| compound | symmetry | theory | remark | conduction-band effective mass [m_0] |
|---|---|---|---|---|
| monoclinic MgZnSiO4 | Cm | r²SCAN | - | 0.40 |
| trigonal LaPtI | P-3m1 | rVV10 | - | 1.13 |
| orthorhombic Mg2Zn2CdO5 | Imm2 | r²SCAN | - | 0.26 |
| orthorhombic Rb2PdF3Cl | Amm2 | vdW-DF3-opt1 | doubtful | 1.99 |